[r2SCAN+rVV10] (100) facet of HfF4, ligand transfer F* + HCOOH → HCOO* + HF, which hands HCOO to a top Hf atom (originally bonded to 6 F), 1.52 nm² cell: r(O-Hf) at the TS, bond formed = 2.18 angstrom, r(H-F) at the TS, bond formed = 1.03 angstrom, hydrogen-oxygen distance in the transition-state geometry, for the bond that breaks = 1.38 angstrom, fluorine-hafnium distance in the transition-state geometry, for the bond that breaks = 2.15 angstrom, lower bound on the barrier's imaginary frequency along the reaction coordinate at the transition state = 260 cm-1